Calculations on Cu on Zn's site at the intrinsic stacking fault on (111) in zinc sulfide ZnS (No. 216) (defect charge of -1) with DFT-r2SCAN yield a net atomic charge of Cu from Bader analysis, site nearest the fault plane of 0.53 e, a nearest-neighbor distance of Cu on the site nearest the fault plane of 2.291 angstrom, a Q_Bader(Cu), far from the fault of 0.52 e and a Cu nearest-neighbour distance far from the fault plane of 2.30 angstrom.
Calculations on a surface Cu atom (bonded to 9 Cu, and to C of the adsorbate; 0.1 Å above the adsorbate-free surface's top heavy atom; one of 3 alike) beside intact adsorbed ScCp3 on pristine Cu(111) (coverage = 1.14/nm2) with r2SCAN on r2SCAN+rVV10 geometries (remark: partly dissociated, with a bond stretched by over 18%) yield a ground-state Bader charge of Cu of 0.12 e, a QTAIM charge of Cu in the presence of the core hole, including the hole's charge of 0.61 e and a range (max − min) of Cu 2p3/2 shifts over like atoms in the initial-state approximation of 0.10 eV.